diamond-cubic Ge (Fd-3m), Au on Ge's site, in its lowest form at each charge / HSE06 (remark: the spin is unsure) / V_rel (q = -1, EF = VBM): 4.0 Å3 / relaxation volume ΔV_rel of the -1 charge state, Fermi energy at the conduction band edge: -4.1 Å3 / minimum dE_f/dε over defect orientations for biaxial tensile strain in the (001) plane, q = -1, EF at the VBM: -161 meV/% / (dE_f/dε_∥)_max over orientations, (001) biaxial strain, tension positive, q = -1, EF = E_VBM: 45 meV/% / minimum ∂E_form/∂ε over orientations, uniaxial tension along [110] with lateral relaxation, charge state -1, Fermi level at Ev: -79 meV/% / max. dE_f/dε over orientations (uniaxial stress ∥ [110], tensile ε > 0, q = -1, EF = E_VBM): 22 meV/%
monoclinic HfO2, In substitutional on Hf complexed with a H interstitial defect, most stable configuration of each charge state / DD-r2SCAN (remark: not checked against measurements) / defect relaxation volume for q = 0: 3.7 Å3 / rate of change of formation energy with (001) in-plane biaxial tensile strain at charge 0: -80 meV/% / formation energy change per unit tensile strain under [100] uniaxial stress, defect charge 0: -33 meV/%
cubic CoSi2 (Fm-3m, #225), one extra S atom, in a Co site, the original Co pushed off it / r2SCAN (remark: probably only metastable against splitting into two defects) / relaxation volume in a 192-site supercell: 13.5 Å3 / distance from the point-defect atom to the closest silicon atom: 2.39 Å / Bader net charge of the sulfur atom forming the defect: -1.47 e
wurtzite GaN, As substitutional on N complexed with a Mn substitutional on Ga, most stable configuration of each charge state / r2SCAN (remark: not checked against measurements) / V_rel (q = +1, EF = VBM): 15.4 Å3 / relaxation volume ΔV_rel of the +1 charge state, Fermi energy at the conduction band edge: 21.1 Å3 / formation energy shift per percent of tensile biaxial (001) strain, q = +1, at EF = EV: -385 meV/% / minimum ∂E_form/∂ε over orientations, uniaxial tension along [100] with lateral relaxation, charge state +1, Fermi level at Ev: -175 meV/% / max. dE_f/dε over orientations (uniaxial stress ∥ [100], tensile ε > 0, q = +1, EF = E_VBM): -108 meV/%
c-BAs, C substitutional on As complexed with a Si substitutional on B, most stable configuration of each charge state / DD-r2SCAN (remark: not checked against measurements) / defect relaxation volume for q = 0: -4.7 Å3 / rate of change of formation energy with (001) in-plane biaxial tensile strain at charge 0: 66 meV/% / minimum ∂E_form/∂ε over orientations, uniaxial tension along [110] with lateral relaxation, charge state 0: 27 meV/% / highest slope of formation energy vs. tensile strain among defect orientations, uniaxial stress along [110], charge 0: 37 meV/%
zincblende GaP, Cd substitutional on Ga complexed with a Ga-site vacancy, most stable configuration of each charge state / HSE06 (remark: the pair may not be bound; not checked against measurements) / V_rel (q = -3, EF = VBM): -4.0 Å3 / relaxation volume ΔV_rel of the -3 charge state, Fermi energy at the conduction band edge: 5.7 Å3 / minimum dE_f/dε over defect orientations for biaxial tensile strain in the (001) plane, q = -3, EF at the VBM: -3 meV/% / (dE_f/dε_∥)_max over orientations, (001) biaxial strain, tension positive, q = -3, EF = E_VBM: 81 meV/% / minimum ∂E_form/∂ε over orientations, uniaxial tension along [110] with lateral relaxation, charge state -3, Fermi level at Ev: -12 meV/% / max. dE_f/dε over orientations (uniaxial stress ∥ [110], tensile ε > 0, q = -3, EF = E_VBM): 91 meV/%
zinc-blende InP (F-43m), Mg on In's site next to P on In's site, in its lowest form at each charge / DD-r2SCAN / V_rel (q = +1, EF = VBM): -17.7 Å3 / relaxation volume ΔV_rel of the +1 charge state, Fermi energy at the conduction band edge: -3.6 Å3 / minimum dE_f/dε over defect orientations for biaxial tensile strain in the (001) plane, q = +1, EF at the VBM: 60 meV/% / (dE_f/dε_∥)_max over orientations, (001) biaxial strain, tension positive, q = +1, EF = E_VBM: 77 meV/% / minimum ∂E_form/∂ε over orientations, uniaxial tension along [110] with lateral relaxation, charge state +1, Fermi level at Ev: 26 meV/% / max. dE_f/dε over orientations (uniaxial stress ∥ [110], tensile ε > 0, q = +1, EF = E_VBM): 38 meV/%
CuAu-type InGaAs2, vanadium interstitial defect, atomically ordered alloy, minimum-energy site along the migration pathway / HSE06 (remark: not checked against measurements) / V_rel (q = +2, EF = VBM): 12.1 Å3 / relaxation volume ΔV_rel of the +2 charge state, Fermi energy at the conduction band edge: 45.4 Å3
cubic MgO (Fm-3m, #225), Ga substitutional on Mg complexed with a N substitutional on O, most stable configuration of each charge state / r2SCAN (remark: the pair may not be bound; not checked against measurements) / V_rel (q = +2, EF = VBM): 5.2 Å3 / relaxation volume ΔV_rel of the +2 charge state, Fermi energy at the conduction band edge: 24.8 Å3
Ti5Si3 (P63/mcm), Ar trapped at a vacancy of Ti, the lowest of the inequivalent Ti sites, Ar next to 5 Ti and 3 Si / r2SCAN (remark: rough, from a coarse k-mesh) / Ω_rel: 11.2 Å3
sinoite (Si2N2O), P interstitial defect, lowest-energy structure on the migration pathway / HSE06 (remark: not checked against measurements) / V_rel (q = +1, EF = VBM): 4.9 Å3 / relaxation volume ΔV_rel of the +1 charge state, Fermi energy at the conduction band edge: 14.2 Å3
sapphire (Al2O3), Cl substitutional on O complexed with a Ga substitutional on Al, most stable configuration of each charge state / DD-r2SCAN (remark: not checked against measurements) / V_rel (q = +1, EF = VBM): 13.9 Å3 / relaxation volume ΔV_rel of the +1 charge state, Fermi energy at the conduction band edge: 22.0 Å3 / formation energy shift per percent of tensile biaxial (001) strain, q = +1, at EF = EV: -291 meV/% / minimum ∂E_form/∂ε over orientations, uniaxial tension along [100] with lateral relaxation, charge state +1, Fermi level at Ev: -122 meV/% / max. dE_f/dε over orientations (uniaxial stress ∥ [100], tensile ε > 0, q = +1, EF = E_VBM): -92 meV/%
monoclinic ZrO2 (P21/c), interstitial S, in the lowest form on its migration path / HSE06 (remark: a rival form or path lies close; not checked against measurements) / V_rel (q = +2, EF = VBM): 10.1 Å3 / relaxation volume ΔV_rel of the +2 charge state, Fermi energy at the conduction band edge: 9.0 Å3
rhombohedral LaAlO3 (R-3c), interstitial vanadium (V, which isn't a vacancy), in the lowest form on its migration path / HSE06 (remark: rough, as the host's stress is far from linear; a rival form or path lies close; not checked against measurements) / V_rel (q = +2, EF = VBM): 19.5 Å3 / relaxation volume ΔV_rel of the +2 charge state, Fermi energy at the conduction band edge: 16.6 Å3
anatase TiO2 (I41/amd), Al on Ti's site next to Y on Ti's site, in its lowest form at each charge / DD-r2SCAN (remark: not checked against measurements) / V_rel (q = -2, EF = VBM): 12.3 Å3 / relaxation volume ΔV_rel of the -2 charge state, Fermi energy at the conduction band edge: 12.8 Å3 / formation energy shift per percent of tensile biaxial (001) strain, q = -2, at EF = EV: -209 meV/% / minimum ∂E_form/∂ε over orientations, uniaxial tension along [100] with lateral relaxation, charge state -2, Fermi level at Ev: -88 meV/% / max. dE_f/dε over orientations (uniaxial stress ∥ [100], tensile ε > 0, q = -2, EF = E_VBM): -79 meV/%
wurtzite AlN (P6_3mc, #186), Mg substitutional on Al complexed with a Zn substitutional on Al, most stable configuration of each charge state / DD-r2SCAN (remark: not checked against measurements) / V_rel (q = -1, EF = VBM): 8.7 Å3 / relaxation volume ΔV_rel of the -1 charge state, Fermi energy at the conduction band edge: 1.7 Å3 / formation energy shift per percent of tensile biaxial (001) strain, q = -1, at EF = EV: -352 meV/% / minimum ∂E_form/∂ε over orientations, uniaxial tension along [100] with lateral relaxation, charge state -1, Fermi level at Ev: -129 meV/% / max. dE_f/dε over orientations (uniaxial stress ∥ [100], tensile ε > 0, q = -1, EF = E_VBM): -124 meV/%
ZrN (Fm-3m), interstitial S, most stable site, S takes a site of N and pushes that atom out, S next to 6 Zr, host N displaced off the lattice sites / r2SCAN (remark: rough, from a coarse k-mesh) / Ω_rel: 24.0 Å3
zincblende BN, Mg substitutional on B complexed with an O substitutional on N, most stable configuration of each charge state / HSE06 (remark: not checked against measurements) / defect relaxation volume for q = 0: 9.4 Å3 / rate of change of formation energy with (001) in-plane biaxial tensile strain at charge 0: -370 meV/% / minimum ∂E_form/∂ε over orientations, uniaxial tension along [110] with lateral relaxation, charge state 0: -191 meV/% / highest slope of formation energy vs. tensile strain among defect orientations, uniaxial stress along [110], charge 0: -183 meV/%
cubic C (Fd-3m, #227), O at a substitutional site complexed with Sn at a substitutional site, most stable configuration of each charge state / DD-r2SCAN / V_rel (q = +1, EF = VBM): 18.2 Å3 / relaxation volume ΔV_rel of the +1 charge state, Fermi energy at the conduction band edge: 19.1 Å3 / minimum dE_f/dε over defect orientations for biaxial tensile strain in the (001) plane, q = +1, EF at the VBM: -1039 meV/% / (dE_f/dε_∥)_max over orientations, (001) biaxial strain, tension positive, q = +1, EF = E_VBM: -777 meV/% / minimum ∂E_form/∂ε over orientations, uniaxial tension along [110] with lateral relaxation, charge state +1, Fermi level at Ev: -613 meV/% / max. dE_f/dε over orientations (uniaxial stress ∥ [110], tensile ε > 0, q = +1, EF = E_VBM): -327 meV/%
HfSiO4 (I41/amd), Ti on Hf's site next to interstitial H, in its lowest form at each charge / HSE06 (remark: not checked against measurements) / defect relaxation volume for q = 0: 0.4 Å3
wurtzite BeO (P63mc), Cd on Be's site next to a vacancy of Be, in the lowest form on its migration path / r2SCAN (remark: a rival form or path lies close; not checked against measurements) / V_rel (q = -2, EF = VBM): 19.8 Å3 / relaxation volume ΔV_rel of the -2 charge state, Fermi energy at the conduction band edge: 4.0 Å3
rutile SnO2 (P4_2/mnm, #136), Bi substitutional on Sn, most stable configuration of each charge state / r2SCAN (remark: not checked against measurements) / defect relaxation volume for q = 0: 9.3 Å3
hexagonal TaSi2 (P6_222, #180), Cl at a vacancy trap on the Si sublattice, chlorine with 5 Ta and 7 Si in its coordination shell / r2SCAN (remark: rough, from a coarse k-mesh) / Ω_rel: 4.0 Å3
alpha-quartz SiO2, B substitutional on Si complexed with a Zr substitutional on Si, most stable configuration of each charge state / DD-r2SCAN (remark: not checked against measurements) / defect relaxation volume for q = 0: 4.1 Å3
cubic Y2O3, Ni interstitial defect, lowest-energy structure on the migration pathway / HSE06 (remark: not checked against measurements) / defect relaxation volume for q = 0: 11.5 Å3
diamond cubic Si (Fd-3m), Au on Si's site next to B on Si's site, in its lowest form at each charge / HSE06 (remark: the spin is unsure; the pair may not be bound) / V_rel (q = -1, EF = VBM): -13.5 Å3 / relaxation volume ΔV_rel of the -1 charge state, Fermi energy at the conduction band edge: -10.6 Å3 / formation energy shift per percent of tensile biaxial (001) strain, q = -1, at EF = EV: 104 meV/% / minimum ∂E_form/∂ε over orientations, uniaxial tension along [110] with lateral relaxation, charge state -1, Fermi level at Ev: 40 meV/% / max. dE_f/dε over orientations (uniaxial stress ∥ [110], tensile ε > 0, q = -1, EF = E_VBM): 57 meV/%
zincblende GaAs (F-43m, #216), Ir interstitial defect, most stable configuration of each charge state / HSE06 (remark: the spin is unsure) / V_rel (q = +1, EF = VBM): 19.3 Å3 / relaxation volume ΔV_rel of the +1 charge state, Fermi energy at the conduction band edge: 38.1 Å3 / minimum dE_f/dε over defect orientations for biaxial tensile strain in the (001) plane, q = +1, EF at the VBM: -127 meV/% / (dE_f/dε_∥)_max over orientations, (001) biaxial strain, tension positive, q = +1, EF = E_VBM: -45 meV/% / minimum ∂E_form/∂ε over orientations, uniaxial tension along [110] with lateral relaxation, charge state +1, Fermi level at Ev: -89 meV/% / max. dE_f/dε over orientations (uniaxial stress ∥ [110], tensile ε > 0, q = +1, EF = E_VBM): 4 meV/%
HfZrO4 (Pc, #7), Ta substitutional on Hf complexed with a Zr-site vacancy, ordered phase of the alloy, minimum-energy defect configuration at each q / r2SCAN (remark: not checked against measurements) / V_rel (q = -4, EF = VBM): 8.5 Å3 / relaxation volume ΔV_rel of the -4 charge state, Fermi energy at the conduction band edge: 0.2 Å3
3C-SiC (F-43m), P on Si's site next to a vacancy of Si, in its lowest form at each charge / r2SCAN (remark: the spin is unsure; not checked against measurements) / defect relaxation volume for q = 0: -0.2 Å3 / lowest (most negative or least positive) strain derivative of the formation energy among defect orientations, (001) biaxial tension, q = 0: -15 meV/% / biaxial strain coefficient of the defect formation energy ((001) plane, tensile positive), highest value over all orientations, charge state 0: 13 meV/% / minimum ∂E_form/∂ε over orientations, uniaxial tension along [110] with lateral relaxation, charge state 0: -17 meV/% / highest slope of formation energy vs. tensile strain among defect orientations, uniaxial stress along [110], charge 0: 8 meV/%
orthorhombic ZrSi (Cmcm, #63), N interstitial defect complexed with a Zr-site vacancy / r2SCAN / relaxation volume in a 192-site supercell: -1.2 Å3 / distance from the point-defect atom to the closest silicon atom: 1.92 Å / separation between the N defect and the vacancy center: 1.79 Å / Bader net charge of the nitrogen atom forming the defect: -2.02 e
TiSi (Pnma), S migration by the interstitial mechanism, at the highest saddle for diffusion along [010], S next to 2 Si and 3 Ti / r2SCAN (remark: rough, from a coarse k-mesh) / Ω_rel: 22.5 Å3
trigonal V2N (P-31m, #162), O interstitial defect, alternative local-minimum site for O (6 V, 1 N neighbours, host N displaced off lattice), 1.89 Å from the nearest ideal V position / r2SCAN (remark: rough, from a coarse k-mesh) / Ω_rel: 4.3 Å3